Calculated properties

Compound	Symmetry	Case	Functional	Remark	Result
gaseous ReCl3⁻	-	sextet, anion of: rhenium trichloride	ωB97X-D3(BJ)	a ground state's spin is unsure; the ion may have a lower form	Hirshfeld charge on the Re atom 0.18 e; least positive Hirshfeld charge on one Cl atom -0.44 e; most positive Hirshfeld charge on one Cl atom -0.37 e; Hirshfeld spin population on the Re atom 4.35; lowest Hirshfeld spin population on one Cl atom 0.20; highest Hirshfeld spin population on one Cl atom 0.25
the aqueous equilibrium [Co(H2O)6]²⁺ + C5H5N ⇌ [Co(C5H5N)(H2O)5]²⁺ + H2O	-	ligand, in any protonation state: pyridine	ωB97M-V/SMD//B3LYP-D4 with 12 explicit outer waters	this method missed its lab check; the method's mean absolute error on like measurements is 1.8 log units	log10 of the binding constant at 25 °C 5.2; standard Gibbs energy of reaction at 25 °C -29.9 kJ/mol
TiSi2	Fddd, no. 70	interstitial B diffusion, slowest direction [001], axes chosen so that a < b < c	r2SCAN+rVV10 + harmonic transition-state theory on rescaled r2SCAN geometries and vibrations	not checked against measurements	log10 of the diffusivity in m²/s (100 °C) -33.3; log10 of the diffusivity in m²/s (400 °C) -21.1; log10 of the diffusivity in m²/s (800 °C) -15.5; activation energy of diffusion (Arrhenius slope at 400 °C) 2.03 eV; log10 of the diffusion prefactor D0 in m²/s (400 °C) -5.9
anatase TiO2 with 1 Zr for Ti in 16 formula units	-	stress-free, space group P-4m2	r2SCAN+rVV10	not checked against measurements	shortest lattice constant 3.789 Å; middle lattice constant 3.789 Å; longest lattice constant 9.614 Å; volume per formula unit 34.50 Å³; largest displacement from an ideal site 0.12 Å
reaction of HCl with SiH2(GeH3)–GeH3 (model compound for SiGe) that cleaves the Si–Ge linkage in aqueous solution	-	direct mechanism with no adduct intermediate, 3 additional explicit waters, preformed etchant complex at 1 mol/L	LC-ωPBE-D3(BJ)/SMD//B3LYP-D4	this method missed its lab check; no saddle was found, so a constrained structure stands in for it	Gibbs energy of the first transition state relative to the separated reactants (Si-Cl forms and Si-Ge breaks, 25 °C) 123.1 kJ/mol
AlMe2Cl adsorbed on TiN(111), with a full layer of F in the places of the next N	-	coverage 1.08 per nm², intact	rev-vdW-DF2	not checked against measurements; an idealized termination	adsorption energy (against half a free [AlMe2Cl]2 molecule) 0.21 eV
Rh(CH3C(CH2)CH3)(CO)2 on Al/Rh-terminated RhAl(110)	-	-	optB88-vdW//rev-vdW-DF2	the same calculation in rev-vdW-DF2 missed its lab check	formation energy (against Rh(s), CH4(g), H2O(g) and H2(g)) 4.21 eV
CH2CHCHCO(ads) on Rh(111)	-	-	optB88-vdW//rev-vdW-DF2	the same calculation in rev-vdW-DF2 missed its lab check	adsorption energy (negative if bound) -2.87 eV; formation energy (against CH4(g), H2O(g) and H2(g)) 3.44 eV